At the r2SCAN+D3(BJ)-ATM level, neutral V_Cl (site 5 of 5) in La2Cl5At [Pm, No. 6] (relative to the pure elements, supercell of 32 atoms) (remark: doubtful: it includes the strain energy of another functional's geometry) shows a defect formation enthalpy ΔHf of 4.40 eV.

According to DFT (PBEsol), the Zn3PtBa (100) surface [I4mm, No. 107] (t_film = 4.4 Å) (remark: doubtful: the cells may differ in a second way, such as a distortion that only some of them made, so their differences needn't come from the stated change) has an electron work function of 2.77 eV.

At the DFT (PBEsol) level, the NiCo5Mn6 (001) surface [Immm, No. 71] (t_film = 12.0 Å) shows a computed band gap of 0.00 eV.

At the DFT (PBEsol) level, Ti_Nb in Pd6NbMg [P4/mmm, No. 123] (1 out of 4) shows a substitution energy of -0.55 eV.

At the DFT-LDA level, Ge_S (site 3 of 3) in PdTa2S6 [C2/m, No. 12] (1 out of 18) (remark: doubtful: it includes the strain energy of another functional's geometry) shows a substitution energy of 2.36 eV.

At the r2SCAN meta-GGA level, a neutral Zr vacancy (site 1 of 2) in MgZr3Pd12 [P4/mmm] (32-atom cell) shows an average displacement of first-nearest-neighbor atoms away from the defect site of -0.025 Å and a largest host-atom relaxation distance of 0.197 Å.

At the vdW-DF3-opt2 level, the SnCaN2 (11-20) surface [R-3m, No. 166] (t_film = 13.2 Å) shows an EA of 3.67 eV.

At the r2SCAN+D3(BJ) level, neutral V_Se (site 2 of 7) in ordered HfS0.25Se1.75 [P3m1, No. 156] (relative to the pure elements, supercell of 36 atoms) shows a defect formation enthalpy ΔHf of 4.17 eV.